Calculated properties

| crystal | system | functional | remark | result |
|---|---|---|---|---|
| Cl_O defect in amorphous InGaZnO$_4$ with a low mass density of 5.24 g cm⁻³ | at the oxygen site bound to gallium at 1.86 and 1.90 Å and to zinc at 2.03 and 2.27 Å prior to defect formation | HSE06 (relaxed in HSE06) | a learned potential made the glass; not checked against measurements; one site in one model | ΔE$_{rxn}$ of O vacancy filling (½Cl$_2$ reference, charge 0 → +1, E$_F$ = E$_C$, negative when favored) -1.97 eV; ΔE$_{rxn}$ of O vacancy filling (½Cl$_2$ reference, charge +2 → +1, E$_F$ = E$_C$, negative when favored) -1.65 eV |
| one N atom replacing one O atom in amorphous Ga-Zn oxide (Ga:Zn atomic ratio 2:1) | Ga–O bond distances of 1.85, 1.90 and 1.90 Å at this oxygen site before the defect is introduced | HSE | a learned potential made the glass; not checked against measurements, and a related check on crystals missed; one site in one model | ΔE$_{rxn}$ of O vacancy filling (½N$_2$ reference, charge 0 → -1, E$_F$ = E$_C$, negative when favored) -0.73 eV; ΔE$_{rxn}$ of O vacancy filling (½N$_2$ reference, charge +2 → -1, E$_F$ = E$_C$, negative when favored) -2.26 eV |
| one Cl atom replacing one O atom in amorphous In-Ga-Zn oxide (In:Ga:Zn atomic ratio 3:2:1) | O site, original bond lengths Ga–O 1.88 Å, Zn–O 1.98 Å, In–O 2.36 and 2.58 Å | HISS | a learned potential made the glass; not checked against measurements; one site in one model | ΔE$_{rxn}$ of O vacancy filling (½Cl$_2$ reference, charge 0 → +1, E$_F$ = E$_C$, negative when favored) -3.00 eV; ΔE$_{rxn}$ of O vacancy filling (½Cl$_2$ reference, charge +2 → +1, E$_F$ = E$_C$, negative when favored) -3.57 eV |
| N on O's site in amorphous In-Ga oxide (In:Ga = 1:1) | mean over sites | r²SCAN | a learned potential made the glass; not checked against measurements, and a related check on crystals missed | ΔE$_{rxn}$ of O vacancy filling (½N$_2$ reference, charge 0 → -1, E$_F$ = E$_C$, negative when favored) 0.40 eV; ΔE$_{rxn}$ of O vacancy filling (½N$_2$ reference, charge +2 → -1, E$_F$ = E$_C$, negative when favored) 0.66 eV |
| F on O's site in amorphous In-Zn oxide (In:Zn = 2:1) | at an O site originally bonded to In at 2.07 Å, In at 2.15 Å, In at 2.23 Å, In at 2.52 Å | HISS | a learned potential made the glass; not checked against measurements; one site in one model | ΔE$_{rxn}$ of O vacancy filling (½F$_2$ reference, charge 0 → +1, E$_F$ = E$_C$, negative when favored) -4.20 eV; ΔE$_{rxn}$ of O vacancy filling (½F$_2$ reference, charge +2 → +1, E$_F$ = E$_C$, negative when favored) -5.28 eV |
| F on O's site in amorphous In-Ga-Zn oxide (In:Ga:Zn = 2:1:2) | at an O site originally bonded to Zn at 1.93 Å, Zn at 1.93 Å, In at 2.16 Å, In at 2.22 Å | DD-PBE0 | a learned potential made the glass; not checked against measurements; one site in one model | ΔE$_{rxn}$ of O vacancy filling (½F$_2$ reference, charge 0 → +1, E$_F$ = E$_C$, negative when favored) -4.26 eV; ΔE$_{rxn}$ of O vacancy filling (½F$_2$ reference, charge +2 → +1, E$_F$ = E$_C$, negative when favored) -5.22 eV |
| N on O's site in amorphous Ga-Zn oxide (Ga:Zn = 1:2) | at an O site originally bonded to Ga at 1.87 Å, Zn at 1.99 Å, Zn at 2.20 Å, Zn at 2.21 Å | DD-PBE0 | a learned potential made the glass; not checked against measurements, and a related check on crystals missed; one site in one model | ΔE$_{rxn}$ of O vacancy filling (½N$_2$ reference, charge 0 → -1, E$_F$ = E$_C$, negative when favored) -0.75 eV; ΔE$_{rxn}$ of O vacancy filling (½N$_2$ reference, charge +2 → -1, E$_F$ = E$_C$, negative when favored) -3.02 eV |
| one F atom replacing one O atom in amorphous In-Ga oxide (In:Ga atomic ratio 1:2) | average over sites | HISS | a learned potential made the glass; not checked against measurements | ΔE$_{rxn}$ of O vacancy filling (½F$_2$ reference, charge 0 → +1, E$_F$ = E$_C$, negative when favored) -4.23 eV; ΔE$_{rxn}$ of O vacancy filling (½F$_2$ reference, charge +2 → +1, E$_F$ = E$_C$, negative when favored) -5.28 eV |
| F on O's site in amorphous In-Ga-Zn oxide (In:Ga:Zn = 2:1:1) | at an O site originally bonded to In at 2.10 Å, In at 2.17 Å, In at 2.19 Å, In at 2.38 Å | HSE | a learned potential made the glass; not checked against measurements; one site in one model | ΔE$_{rxn}$ of O vacancy filling (½F$_2$ reference, charge 0 → +1, E$_F$ = E$_C$, negative when favored) -4.25 eV; ΔE$_{rxn}$ of O vacancy filling (½F$_2$ reference, charge +2 → +1, E$_F$ = E$_C$, negative when favored) -4.96 eV |
| one N atom replacing one O atom in amorphous In-Ga oxide (In:Ga atomic ratio 3:1) | at the oxygen site bound to gallium at 1.84 and 1.98 Å and to indium at 2.24 and 2.43 Å prior to defect formation | DD-PBE0 | a learned potential made the glass; not checked against measurements, and a related check on crystals missed; one site in one model | ΔE$_{rxn}$ of O vacancy filling (½N$_2$ reference, charge 0 → -1, E$_F$ = E$_C$, negative when favored) -0.05 eV; ΔE$_{rxn}$ of O vacancy filling (½N$_2$ reference, charge +2 → -1, E$_F$ = E$_C$, negative when favored) 0.36 eV |
| one F atom replacing one O atom in amorphous In-Ga-Zn oxide (In:Ga:Zn atomic ratio 3:1:1) | In–O bond distances of 2.06, 2.06 and 2.17 Å at this oxygen site before the defect is introduced | r²SCAN | a learned potential made the glass; not checked against measurements; one site in one model | ΔE$_{rxn}$ of O vacancy filling (½F$_2$ reference, charge 0 → +1, E$_F$ = E$_C$, negative when favored) -4.17 eV; ΔE$_{rxn}$ of O vacancy filling (½F$_2$ reference, charge +2 → +1, E$_F$ = E$_C$, negative when favored) -4.40 eV |
| N on O's site in amorphous Ga2O3 | at an O site originally bonded to Ga at 1.86 Å, Ga at 1.86 Å, Ga at 1.91 Å | HISS | a learned potential made the glass; not checked against measurements, and a related check on crystals missed; one site in one model | ΔE$_{rxn}$ of O vacancy filling (½N$_2$ reference, charge 0 → -1, E$_F$ = E$_C$, negative when favored) -1.62 eV; ΔE$_{rxn}$ of O vacancy filling (½N$_2$ reference, charge +2 → -1, E$_F$ = E$_C$, negative when favored) -5.25 eV |